DFT results

When an O atom (bonded to H and C, and to Ga of the surface; donating an H bond to O) of intact adsorbed EtOH on bare β-Ga2O3(010) (coverage 0.73 per nm²) is calculated with PBEsol ΔSCF on r2SCAN+rVV10 geometries (remark: its lab check passed, but had no case like this; the surface is metastable, as it has a lower form), the core-level O 1s binding energy (from the vacuum level of the adsorbate-free surface, calibrated to one measured line) is 538.78 eV and the core-level O 1s binding-energy shift (relative to the substrate's own line) is 2.35 eV.

We ran r2SCAN ΔSCF on r2SCAN+rVV10 geometries on a surface O atom (bonded to 3 Al, and to Si of the adsorbate; 2.6 Å below the adsorbate-free surface's top heavy atom) beside the adsorbed product of the step O-H* + SiH2(NEt2)2 → O-SiH2(NEt2)* + HNEt2 on chlorinated α-Al2O3(0001) surface with 5.1 nm⁻² terminal Cl and 5.1 nm⁻² bridging OH (adsorbate coverage of 0.73 per nm²) (remark: its lab check passed, but had no case like this; the product may have lower forms) and found that its core-level O 1s binding energy (from the vacuum level of the adsorbate-free surface, calibrated to one measured line) is 538.88 eV, its core-level O 1s binding-energy shift (relative to the substrate's own line) is 0.76 eV, its initial-state part of the O 1s shift (relative to the substrate's own line) is 1.00 eV and its final-state (screening) part of the O 1s shift (relative to the substrate's own line) is -0.24 eV.

When a surface O atom (bonded to Ge, and to Zr of the adsorbate; level with the adsorbate-free surface's top heavy atom) beside the adsorbed product of the step O-H* + ZrCp(NMe2)3 → O-Zr(C5H5)(NMe2)2* + HNMe2 on Ge(100)-(2×1) with every dimer capped by one OH and one H, the OH groups aligned on one side of the row (adsorbate coverage of 0.78 per nm²) is calculated with HSE06 ΔSCF on r2SCAN+rVV10 geometries (remark: its lab check passed, but had no case like this; the product may have lower forms), the core-level O 1s binding energy (from the vacuum level of the adsorbate-free surface, calibrated to one measured line) is 534.61 eV.

We ran HSE06 ΔSCF on r2SCAN+rVV10 geometries on a surface O atom (bonded to 3 Hf, and to Zr of the adsorbate; 0.4 Å below the adsorbate-free surface's top heavy atom) beside intact adsorbed Zr(NMe2)4 on clean m-HfO2(-111) (adsorbate coverage of 0.76 per nm²) (remark: its lab check passed, but had no case like this) and found that its core-level O 1s binding energy (from the vacuum level of the adsorbate-free surface, calibrated to one measured line) is 535.24 eV and its core-level O 1s binding-energy shift (relative to the substrate's own line) is -0.25 eV.

When a surface O atom (bonded to 2 Si, and to Hf of the adsorbate; 1.5 Å below the adsorbate-free surface's top heavy atom) beside intact adsorbed Hf(OEt)4 on amorphous SiO2 with a surface Si-CH3 density of 4.1 nm⁻² (adsorbate coverage of 0.34 per nm²) is calculated with r2SCAN ΔSCF on r2SCAN+rVV10 geometries (remark: its lab check passed, but had no case like this; one small patch, and a learned potential made the glass), the core-level O 1s binding energy (from the vacuum level of the adsorbate-free surface, calibrated to one measured line) is 537.34 eV, the core-level O 1s binding-energy shift (relative to the substrate's own line) is 0.01 eV, the initial-state part of the O 1s shift (relative to the substrate's own line) is 0.06 eV and the final-state (screening) part of the O 1s shift (relative to the substrate's own line) is -0.05 eV.

When a surface O atom (bonded to 2 Zr, and to Si of the adsorbate; level with the adsorbate-free surface's top heavy atom) beside intact adsorbed SiCl4 on clean m-ZrO2(-111) (adsorbate coverage of 0.75 per nm²) is calculated with PBEsol ΔSCF on r2SCAN+rVV10 geometries (remark: its lab check passed, but had no case like this; at best metastable, as a reacted form is lower), the core-level O 1s binding energy (from the vacuum level of the adsorbate-free surface, calibrated to one measured line) is 535.71 eV and the core-level O 1s binding-energy shift (relative to the substrate's own line) is 0.37 eV.

When an O atom (in C5H2F6O2; bonded to C, and to Si of the surface; accepting an H bond from O) of reacted hexafluoroacetylacetone (enol) (inserted into a surface Ge-Si bond) on OH/H-terminated Si0.5Ge0.5(100) (OH on Si and H on Ge of each dimer, alternating sides along the row) (adsorbate coverage of 0.82 per nm²) is calculated with HSE06 ΔSCF on r2SCAN+rVV10 geometries (remark: its lab check passed, but had no case like this; one random arrangement of the alloy; other products may be lower), the core-level O 1s binding energy (from the vacuum level of the adsorbate-free surface, calibrated to one measured line) is 536.64 eV.

We ran PBEsol ΔSCF on r2SCAN+rVV10 geometries on a surface O atom (bonded to 2 Ta, and to Ti of the adsorbate; 1.8 Å below the adsorbate-free surface's top heavy atom) beside the adsorbed product of the step O-H* + Ti(OiPr)4 → O-Ti(OiPr)3* + iPrOH on amorphous Ta2O5 with 4.7 OH groups/nm² (adsorbate coverage of 0.79 per nm²) (remark: its lab check passed, but had no case like this; one small patch, and a learned potential made the glass; the surface is metastable, as it has a lower form; the product may have lower forms) and found that its core-level O 1s binding energy (from the vacuum level of the adsorbate-free surface, calibrated to one measured line) is 535.03 eV and its core-level O 1s binding-energy shift (relative to the substrate's own line) is -0.31 eV.

When an O atom (bonded to H and C; donating an H bond to O) of intact adsorbed EtCOOH on clean anatase TiO2(101) (adsorbate coverage of 0.86 per nm²) is calculated with HSE06 ΔSCF on r2SCAN+rVV10 geometries, the core-level O 1s binding energy (from the vacuum level of the adsorbate-free surface, calibrated to one measured line) is 539.01 eV and the core-level O 1s binding-energy shift (relative to the substrate's own line) is 3.37 eV.

When a surface O atom (bonded to H and Pt; 0.9 Å above the adsorbate-free surface's top heavy atom) beside the adsorbed product of the step Ru(dmbd)(CO)3 → C9H9O3Ru* + H* (Ru(dmbd)(CO)3 dissociates at a C-H bond of one of the diene's methyls; dmbd = 2,3-dimethylbutadiene) on Pt(111)-(2×2) with 0.25 ML of O in fcc sites (adsorbate coverage of 0.94 per nm²) is calculated with PBEsol ΔSCF on r2SCAN+rVV10 geometries (remark: its lab check passed, but had no case like this; the program warned about the relaxation's electronic state; the product may have lower forms), the core-level O 1s binding energy (from the Fermi level, calibrated to one measured line) is 529.63 eV.

When a surface O atom (bonded to 2 Y, and to Si of the adsorbate; 0.1 Å above the adsorbate-free surface's top heavy atom) beside reacted SiMe3Cl (split into C3H9Si (on O) and Cl (on Y)) on hydroxylated (111)-oriented slab of bixbyite Y2O3 with 3.1 bridged OH groups per nm² (adsorbate coverage of 0.52 per nm²) is calculated with r2SCAN ΔSCF on r2SCAN+rVV10 geometries (remark: its lab check passed, but had no case like this; other products may be lower), the core-level O 1s binding energy (from the vacuum level of the adsorbate-free surface, calibrated to one measured line) is 534.37 eV, the core-level O 1s binding-energy shift (relative to the substrate's own line) is 1.48 eV, the initial-state part of the O 1s shift (relative to the substrate's own line) is 0.74 eV and the final-state (screening) part of the O 1s shift (relative to the substrate's own line) is 0.74 eV.

When a surface O atom (bonded to H and 3 Zn; level with the adsorbate-free surface's top heavy atom) beside reacted HCOOH (split into CHO2 (on Zn) and H (on O)) on clean (10-10) surface of wurtzite ZnO (adsorbate coverage of 0.75 per nm²) is calculated with PBEsol ΔSCF on r2SCAN+rVV10 geometries (remark: other products may be lower), the core-level O 1s binding energy (from the vacuum level of the adsorbate-free surface, calibrated to one measured line) is 537.62 eV and the core-level O 1s binding-energy shift (relative to the substrate's own line) is 2.00 eV.